Simulation summary

At the PET-OMat-S (machine-learned potential) level, cubic anhydrous zinc sulfate (F-43m) (pressure: 4.5 GPa) shows a lowest optical-branch frequency at the BZ center (negative for an imaginary mode) of -165.8 cm⁻¹.
At the GGA-PBE level, rhombohedral GaAlSc8N10 (R-3m) shows a cell length a of 3.163 Å, a lattice parameter c of 76.62 Å, a density of 4.474 g/cm^3 and an average distance from each atom to its closest neighbor of 2.220 Å.
According to GGA-PBEsol, B3PSb2 (P3m1) has an average electron effective mass of 0.36 m₀.
At the GGA-PBEsol level, zinc-blende cadmium(II) telluride (pressure: 2 GPa) shows a cell length a of 6.400 Å, a density of 6.082 g/cm^3, an average distance from each atom to its closest neighbor of 2.771 Å, a min. Te–1NN distance of 2.771 Å, a longest Te bond length in the first coordination shell of 2.771 Å and a volume change of -4.246 %. In the lab, CdTe (cubic, F-43m) at ambient pressure shows a density of 5.85 g/cm³. In the lab, CdTe (sphalerite, F-43m) at ambient pressure shows a = 6.5 Å.
According to PET-OMAD-S (machine-learned potential), Sc3Ga3WO12 (R3) (remark: without LO-TO splitting) has a highest optical phonon frequency at Γ of 852 cm⁻¹.
According to PET-OMat-S (machine-learned potential), rhombohedral InBP2 (R3m) has a heat of formation of 0.12 eV/atom.
At the GFN1-xTB (tight binding) level, luzonite-type In0.25Ga0.75As (+1.2% isotropic strain within the (001) plane) shows a ΔE vs. the undeformed cell of 1.587 meV/atom and an average of the two in-plane principal stresses (tension taken as positive) of 0.867 GPa.
At the r²SCAN+rVV10 level, zinc-blende zirconium(IV) carbide (F-43m) shows an isotropic shear modulus μ (Hill approximation) of 40.21 GPa, an E_Hill of 111.0 GPa, an elastic stiffness constant C11 of 184.0 GPa, an elastic stiffness constant C12 of 139.3 GPa and an elastic stiffness constant C44 of 59.55 GPa. Measurements on ZrC (B1, Fm-3m) find a Young's modulus of 400 GPa. Measurements on ZrC (Fm-3m) find a shear modulus of 170 GPa (single crystal).